With RPBE on r2SCAN geometries, we obtain for the recoil ejection of H from the surface of free-OH-terminated a-SiO2, reconstructed, then dosed with HF at 5.5 nm⁻² (kick along the outward normal to the H atom and not to its ligands, which has 1 H-F bond to the surface or its ligands and lies 2.42 Å below the highest atom, 1.45 nm² cell at 0 K) (remark: not checked against measurements; a learned potential made the glass) a ΔE for removal of neutral H to infinity (all atoms frozen) of 5.64 eV.

With r2SCAN, we obtain for a Ga atom (bonded to 4 O; 2.50 Å from the defect) at interstitial H (charge -1; as a hydroxyl; nearest metals Ga at 2.5 Å, In at 2.7 Å, In at 2.8 Å, In at 3.0 Å and Ga at 3.0 Å) in amorphous In-Ga-Zn oxide (In:Ga:Zn = 2:3:1) (remark: such values missed their lab check; a learned potential made the glass; it may ionize in a larger cell; metals trap two of the electrons, and in HSE06 such forms are almost never as stable as charge +1) a quadrupole interaction constant C_Q of the ⁷¹Ga nucleus of -23.1 MHz and an electric field gradient asymmetry parameter of 0.44.

With HSE06, we obtain for B on C's site next to Mg on Si's site in 4H-SiC (P63mc) (on the quasi-cubic site of C and the quasi-cubic site of Si, net spin 2 μB at charge +1 and 1 μB at charge 0, in a metastable form at charge 0) (remark: one charge is never the lowest (negative U)) a trap level Et − Ev (+/0) of 2.34 eV and a trap depth Ec − Et (+/0) of 0.80 eV.

Calculations on the Al_Zr–F_O complex in hafnium zirconate (Pc) (polar orthorhombic phase, Hf and Zr in alternate (001) planes, charge +1, spin 1/2, on the O site with 2 Hf and 1 Zr at a mean 2.11 Å, about C1 symmetry, nucleus: Hf with 7 O at 2.05 to 2.29 Å, 3.64 Å from the atom with the most spin) with DD-PBE0 on HSE06 geometries (remark: a lower, rearranged state exists) yield an atomic spin population (Voronoi partitioning) of -0.001 electrons.

Calculations on SiH2F2_ads → SiH2F_ads + F_ads on silicon-terminated Mo5Si3(110) with optB88-vdW//rev-vdW-DF2 (remark: not checked against measurements) yield a reaction energy at infinite separation of the adsorbed species of -0.06 eV.

With HSE06, we obtain for the Ca_Ga–Mn_Ga complex in wurtzite gallium mononitride (P63mc) (in its lowest form at each charge) (remark: not checked against measurements) a change in defect formation energy at -1.5% volumetric strain under hydrostatic deformation, charge state 0 of 184 meV, a change in defect formation energy at +1.5% volumetric strain under hydrostatic deformation, charge state 0 of -182 meV, a formation enthalpy change of the defect in charge state 0 with -2% equibiaxial strain in the (001) plane of 488 meV, a formation enthalpy change of the defect in charge state 0 with +2% equibiaxial strain in the (001) plane of -540 meV, an E_form(ε = -1%) − E_form(ε = 0), uniaxial σ ∥ [100], q = 0, lowest-energy orientation of 62 meV and an E_form(ε = +1%) − E_form(ε = 0), uniaxial σ ∥ [100], q = 0, lowest-energy orientation of -121 meV.

With PBEsol at r2SCAN's lattice, we obtain for B on Mg's site next to Sc on Mg's site in MgO (Fm-3m) (charge +1, Cs symmetry, local vibrational mode: the highest of 3) (remark: its lab check passed, but had no case like this) a harmonic frequency ω of 709 1/cm.

Calculations on the etch step (*Ge)GeH3 → *GeH + GeH2(g) (GeH2 leaving) on (111) surface of germanium with every outermost atom terminated by a single hydrogen atom (1.25 nm² cell) with HSE06-D3(BJ)//r2SCAN+rVV10 (remark: r2SCAN+rVV10 missed its lab check on barriers; a lower path may exist; the products lie above the transition state; the saddle covers only part of the step) yield an E_act of 1.64 eV and an overall Ea (max. rise from any state to a later one, incl. desorption) of 2.47 eV.

With RPBE//r2SCAN+rVV10, we obtain for the reaction Zn(tfac)* + Cl* → Zn vacancy + ZnCl(tfac)(g) (tfac = trifluoroacetylacetonate) at a top Zn atom (originally bonded to 4 Cl) on δ-phase ZnCl2(100) (1.82 nm² cell) (remark: not checked against measurements) an energy change on desorption of the etch product of 0.40 eV.

With r2SCAN molecular dynamics, we obtain for the recoil ejection of SiO2 from the surface of Si0.5Ge0.5(100)-(2 × 1) with singly H-capped dimer atoms and 1.6 × 10¹⁴ cm⁻² of added O (kick along the outward normal to the group SiO2 as a whole with ligands that it shared with its neighbours, which has 1 Si-Si, 1 Si-Ge and 2 O-Si bonds to the surface and whose Si lies 2.70 Å below the highest atom, 1.22 nm² cell at 0 K, one trajectory after a recoil of 13.35 eV, the departing fragment being the kicked atoms with any ligands that hung on them, less any that have broken away) a largest surface-ward force on the departing fragment of 6.89 eV/Å and an upward displacement of the departing fragment at the peak retarding force of 0.69 Å.

Calculations on a slab model of the monoclinic HfO2 (-111) surface (P21/c, free-standing, 6 cation layers) (with 2 H2O taken up on each face, doped with 2 Gd for Hf and 1 O vacancy per 44 Å² cell, dopants in the second cation layer) with r2SCAN+rVV10 (remark: not checked against measurements; sensitive to the arrangement of H) yield a change in vacuum-level offset upon doping (face nearer the dopants minus far face) of -0.35 eV.

With r2SCAN+rVV10 + harmonic transition-state theory on rescaled rev-vdW-DF2 geometries and vibrations, we obtain for the outward O diffusion step at the Ti5Si3(0001) surface terminated by Si and Ti (the most weakly bound atom of an adsorbed layer of 10.4 O atoms/nm² (5 per cell), with the others left on the surface, from its most stable site up to 2.15 Å deep to that on the surface) (remark: not checked against measurements; the slab may have a lower magnetic state; the saddle leads to a state with another adatom moved) a decimal logarithm of the rate constant k in reciprocal seconds at 200 °C of -14.9, a decimal logarithm of the rate constant k in reciprocal seconds at 300 °C of -10.1 and a decimal logarithm of the rate constant k in reciprocal seconds at 400 °C of -6.7.

With HSE06, we obtain for an O vacancy with added H and F near the interface of SiO2 on Si(001) (model 2) (0.8 Å into the Si from interface 1) (remark: one site in one model; not checked against measurements) a H + F binding energy vs. free atoms, positive when bound, at fixed charge state 0 of 6.61 eV, a binding energy (positive if bound) relative to a free H atom and a free F atom (Fermi level at the VBM of Si) of 6.61 eV, a binding energy (positive if bound) relative to a free H atom and a free F atom (Fermi level at mid-gap of Si) of 6.61 eV and a binding energy (positive if bound) relative to a free H atom and a free F atom (Fermi level at the CBM of Si) of 6.61 eV.

Calculations on the second transition state for W–O bond breaking in WO3 wet etching by aqueous F⁻ (cluster model WO2(OH)-OWO2OH) (6 further explicit waters, etchant at 1 mol/L, a path on which the metal first binds the new group; at this point: W-O breaks) with ωB97M-V/SMD//B3LYP-D4 yield a Wiberg bond index of the W–O bond to the leaving group of 0.04, an IAO net charge q(W) of the central atom of 2.13 e and an IAO partial charge of the leaving oxygen atom of -0.74 e.

With r2SCAN molecular dynamics, we obtain for one impact of a neutral 15 eV Ar atom on clean (100) surface of TiN (incident along the normal, on a line that passes 1.08 Å from N at the top and 1.12 Å from Ti 0.2 Å below the top, slab at 0 K) (remark: one trajectory, not a mean) a final Ek(remaining atoms) at t = 205 fs of 4.49 eV, a ΔPE at the last time step (205 fs) of 4.51 eV and an energy lost to the surrounding solid (modeled as damping) by the end of the simulation at 205 fs of 1.96 eV.

Calculations on the band of the umbrella of CH3 bonded to Si (3 modes per cell) at the reacting site after the step SiMe3(NMe2) → SiMe3* + NMe2* on bare Cu(100) surface (1.0 nm² cell) with PBEsol (remark: such values missed their lab check in r2SCAN+rVV10; the product may have lower forms) yield a mean harmonic wavenumber weighted by IR intensity of 1187 1/cm.